## Ga₂Rh₂ZrHfMg₂ (space group P4̄m2), P-4m2 order with 67% unlike pairs
WC results
remark: doubtful: it includes the strain energy of another functional's geometry
energy difference ΔE with respect to the P4̄m2 arrangement having 100% dissimilar-atom pairs: 54.12 meV/atom